1. BaMg₉Au₂ (I4₁/amd, tetragonal): r2SCAN meta-GGA mean Bader charge (Ba) 1.09 e, mean Bader charge (Mg) 0.88 e, mean Bader charge (Au) -4.49 e